First-principles data

[PBEsol] TaNbCo6 [No. 123], [001] axis strained uniaxially by +1.5%: atomic volume = 11.6 Å3/atom
[r²SCAN] Na3YF6 [Fm-3m]: CBM effective mass = 0.61 m_0